First-principles data

crystal; symmetry; system; observed; method; remark; result
WMoSe2Te2; Cm; sheet, 3 layers; -; LDA; doubtful; E_vac − E_CBM 4.10 eV
Cu17In2; R-3m; Pd incorporated on the Cu sublattice (PdCu) (14-fold site), 1 in 34; -; r2SCAN+rVV10; doubtful: it includes the strain energy of another functional's geometry; substitution energy E_sub -0.67 eV
MoRu2Ni2; I4mm; -; -; r²SCAN; -; cell volume per atom 12.7 A^3/atom
BaGeTe3; P-1; -; -; GGA-PBEsol; -; cell volume per atom 35.5 A^3/atom
Ca2HgSn; Fm-3m; (110) surface, 16.0 Å film; -; TASK; -; theoretical smallest direct gap 0.378 eV
YScO4; Cm; -; -; HSE; -; "unit-cell edge length a 6.683 Å; cell length b 3.542 Å; lattice parameter c 5.943 Å; calculated density 4.697 g/cm^3; mean nearest-neighbour distance 1.909 Å; cell angle beta (conventional cell) 95.91 °"
AlNbO4; P21212; (010) surface, 9.9 Å film; -; HSE; -; theoretical band gap Eg 3.97 eV
MnRh6Al5(010) surface; Cmmm; 6.3 Å film; -; HSE12s; doubtful: it includes the strain energy of another functional's geometry; E_surf 2.29 J/m2
TiCoAl4; Amm2; -; -; vdW-DF2; -; average DOS within approximately ±0.4 eV of the Fermi level 0.562 states/eV per atom
Ga4Al3As4Sb3; P1; C substituting for As (site 3 of 4), 1 in 8; -; HSE; doubtful: it includes the strain energy of another functional's geometry; substitution energy E_sub 3.05 eV
HfZrCu2Sn4; P4mm; Y incorporated on the Zr sublattice (YZr), 1 in 4; -; r²SCAN; -; "unit-cell edge length a 4.190 Å; lattice parameter c 9.191 Å; doped-site bond distance d_avg, averaged over the 12 nearest neighbours 3.150 Å; per-atom volume change ΔV/V0 1.391 %"
SbInSeTe2; R3m; sheet, 2 layers; -; LDA; doubtful; ionisation energy 4.56 eV
Cs2SnCl6; P-3m1; (10-10) surface, 12.5 Å film; bulk Cs2SnCl6 (vacancy-ordered double perovskite, Fm-3m): band gap 3.9 eV; HSE; -; theoretical band gap Eg 4.24 eV
HgNO3I; Pnma; neutral interstitial Cu (Cu_{i}), 48-atom cell; -; r2SCAN+D3(BJ); -; maximum host-atom displacement 0.762 Å
TiAu2Al; Fm-3m; Pt incorporated on the Au sublattice (PtAu), 1 in 16; -; GGA-PBEsol; -; substitution energy E_sub -0.99 eV
RbKBrI; P4/mmm; neutral Rb vacancy (VRb), 32-atom cell; -; AM05; doubtful: the moment doesn't fit the electron count, so bands are partly filled on this k-mesh; "total magnetic moment per cell 0.700 Bohr magnetons; highest spin moment of any atom 0.131 Bohr magnetons"
BaYLiSe3; P21/m; -; -; AM05; doubtful: it includes the strain energy of another functional's geometry; E_form -1.80 eV atom⁻¹
BaAg2GaGe; -; thin film exposing the (100) face, about 9 Å thick (on the ordered crystal's own axes); -; AM05; -; work function 3.18 eV
Ba2UCu2S5; C2/m; neutral S vacancy (site 3 of 3), 30-atom cell; -; r²SCAN; -; "total magnetic moment per cell 6 Bohr magnetons; highest spin moment of any atom 2.119 Bohr magnetons"
AgTlRhF6; P312; -; -; PBEsol+DMFT; -; "long-time d-shell moment in the paramagnet (maximum over sites) 0.000 Bohr magnetons; maximum instantaneous local moment of a d shell 0.885 Bohr magnetons"
Sn3Si5CGe7; Cm; neutral Ge vacancy (site 1 of 7), 48-atom cell, from the pure elements; -; r²SCAN; -; defect formation enthalpy ΔHf 1.38 eV
Ni4Al2Si5Ge; P1; -; -; LDA; doubtful: it includes the strain energy of another functional's geometry; E_form -0.49 eV atom⁻¹
pyrochlore lanthanum stannate; -; As incorporated on the O sublattice (AsO) (next to 4 La), 1 in 28; undoped La2Sn2O7 (cubic, Fd-3m): optical gap 3.93 eV (hydrothermal powder, 13 nm crystallites, from absorption edge, UV-vis diffuse reflectance); r²SCAN; -; "theoretical largest gap near EF 1.835 eV; theoretical energy gap between occupied and unoccupied states 0.000 eV"
LaPdAuIn; R3m; (11-20) surface, 7.1 Å film; -; HSE; -; work function 3.12 eV